Calculated properties

crystal & system & theory & mean Cu–O bond distance across the interface between added atoms and substrate [angstrom] \\
\hline
oxygen adsorption system on fcc copper (100) with one adsorbed atom per cell & 102 Å² surface cell & DFT-r2SCAN & 1.97 \\